{"compound": "the reaction HCN* → CH* + N* on Al-terminated Ni2Al3(10-11)", "method": "rev-vdW-DF2", "C-N distance in the transition state (breaking bond) [Å]": 2.22, "magnitude of the transition state's imaginary frequency (rigid slab) [cm-1]": 330, "net Bader charge on the adsorbate in the transition state [e]": -3.40, "zero-point correction to the forward barrier [eV]": -0.08}